Calculated properties

PBEsol on HSE06 geometries run on ferroelectric orthorhombic HfO2, Ti_Hf-Zr_Hf, charge -1, spin 1/2, about C1 symmetry, nucleus: O with 2 Hf at 2.02 to 2.10 Å and 1 Ti at 2.10 Å, 2.1 Å from the atom with the most spin (remark: the electron may be partly the host's own) finished: isotropic ¹⁷O hyperfine coupling a = 3.32 MHz, axial ¹⁷O hyperfine coupling b (A∥ = a + 2b) = -1.46 MHz, quadrupole coupling eQVzz/h of ¹⁷O = 1.34 MHz, net spin on the atom (in its Voronoi cell) = 0.010 electrons
PBEsol on HSE06 geometries run on quartz (SiO2) [P3221], Ge_Si-Zr_Si, charge -1, spin 1/2, about C1 symmetry, nucleus: O with 1 Si at 1.59 Å and 1 Ge at 1.81 Å, 1.81 Å from the atom with the most spin (remark: a lower, rearranged state exists) finished: isotropic ¹⁷O hyperfine coupling a = -52.9 MHz, axial ¹⁷O hyperfine coupling b (A∥ = a + 2b) = -7.26 MHz, quadrupole coupling eQVzz/h of ¹⁷O = -5.14 MHz, net spin on the atom (in its Voronoi cell) = 0.049 electrons
PBEsol on HSE06 geometries run on monoclinic ZrO2, F_O-Y_Zr, charge +1, spin 1/2, on the O site with 3 Zr at a mean 2.09 Å, about C1 symmetry, nucleus: O with 3 Zr at 2.07 to 2.18 Å, 2.59 Å from the atom with the most spin finished: isotropic ¹⁷O hyperfine coupling a = -12.3 MHz, axial ¹⁷O hyperfine coupling b (A∥ = a + 2b) = -23.0 MHz, quadrupole coupling eQVzz/h of ¹⁷O = -2.30 MHz, net spin on the atom (in its Voronoi cell) = 0.151 electrons
hybrid DFT (HSE06) run on β-Ga2O3 [C2/m], S_O-V_O, charge +1, spin 1/2, on the O site with 3 Ga at a mean 1.91 Å and the O site with 3 Ga at a mean 1.91 Å, about C1 symmetry, nucleus: O with 4 Ga at 1.92 to 2.08 Å, 4.23 Å from the atom with the most spin (remark: this charge is never the stable one) finished: isotropic ¹⁷O hyperfine coupling a = -29.7 MHz, axial ¹⁷O hyperfine coupling b (A∥ = a + 2b) = -3.21 MHz, quadrupole coupling eQVzz/h of ¹⁷O = -2.68 MHz, field-gradient asymmetry η = 0.78, net spin on the atom (in its Voronoi cell) = 0.024 electrons, net s spin on the atom (in its PAW sphere) = 0.003 electrons
DD-PBE0 on HSE06 geometries run on α-Al2O3, W_i, charge +2, spin 1, about S6 symmetry, nucleus: O with 4 Al at 1.86 to 1.97 Å, 4.26 Å from the atom with the most spin, mean of 6 alike finished: isotropic ¹⁷O hyperfine coupling a = -0.58 MHz, axial ¹⁷O hyperfine coupling b (A∥ = a + 2b) = -0.23 MHz, quadrupole coupling eQVzz/h of ¹⁷O = 2.22 MHz, net spin on the atom (in its Voronoi cell) = 0.002 electrons
hybrid DFT (HSE06) run on rutile GeO2 [P42/mnm], Tc on Ge's site, charge +2, spin 1/2, about D2h symmetry, nucleus: O with 3 Ge at 1.89 to 1.90 Å, 3.44 Å from the atom with the most spin, mean of 4 alike finished: isotropic ¹⁷O hyperfine coupling a = -5.36 MHz, axial ¹⁷O hyperfine coupling b (A∥ = a + 2b) = -1.77 MHz, quadrupole coupling eQVzz/h of ¹⁷O = 8.26 MHz, field-gradient asymmetry η = 0.16, net spin on the atom (in its Voronoi cell) = 0.009 electrons, net s spin on the atom (in its PAW sphere) = 0.001 electrons
DD-PBE0 on HSE06 geometries run on cubic Y2O3, Ca_Y-Ca_Y, charge -1, spin 1/2, on the Y site with 6 O at a mean 2.28 Å and the Y site with 6 O at a mean 2.28 Å, about C1 symmetry, nucleus: O with 2 Y at 2.29 to 2.32 Å and 2 Ca at 2.49 to 2.63 Å, with the most spin (remark: this charge is never the stable one) finished: isotropic ¹⁷O hyperfine coupling a = -38.8 MHz, axial ¹⁷O hyperfine coupling b (A∥ = a + 2b) = -124 MHz, quadrupole coupling eQVzz/h of ¹⁷O = -15.7 MHz, net spin on the atom (in its Voronoi cell) = 0.859 electrons
PBEsol on HSE06 geometries run on rutile (TiO2), Ni_Ti, charge +1, spin 1/2, about C1 symmetry, nucleus: O with 1 Ni at 1.85 Å and 2 Ti at 1.93 to 2.00 Å, 3.71 Å from the atom with the most spin (remark: this charge is never the stable one; the ground state is unsure) finished: isotropic ¹⁷O hyperfine coupling a = 1.02 MHz, axial ¹⁷O hyperfine coupling b (A∥ = a + 2b) = 5.22 MHz, quadrupole coupling eQVzz/h of ¹⁷O = -5.34 MHz, net spin on the atom (in its Voronoi cell) = 0.034 electrons